First-principles data

## bare α-quartz SiO2(0001) with a siloxane-bridged termination, one impact of a neutral 25 eV Ar atom, normal incidence, impact line 1.66 Å from a top O atom and 1.59 Å from another O atom 0.2 Å below the top, slab at 0 K, at peak force on the projectile
PBEsol on r2SCAN geometries results
remark: not checked against measurements; one trajectory, not a mean
potential energy (relative to the slab at rest and the projectile far away): 7.02 eV

## fluorinated monoclinic HfO2(-111) with 18.3 × 10¹⁴ F atoms/cm², one impact of a neutral 25 eV Kr atom, incident at 0° to the surface normal, trajectory 1.14 Å from F (height 1.0 Å above the top) and 1.30 Å from Hf (depth 0.5 Å below the top), 0 K slab, snapshot at peak projectile force
RPBE on r2SCAN geometries results
remark: not checked against measurements; one trajectory, not a mean
potential energy (relative to the slab at rest and the projectile far away): 12.86 eV

## clean TiN(100) surface, one impact of a neutral 35 eV Ar atom, incidence along the surface normal, lateral distance 1.08 Å to an N at the top and 1.12 Å to a Ti 0.2 Å below the top, slab temperature 0 K, at peak projectile force
r2SCAN+rVV10 on r2SCAN geometries results
remark: not checked against measurements; one trajectory, not a mean
potential energy (relative to the slab at rest and the projectile far away): 17.75 eV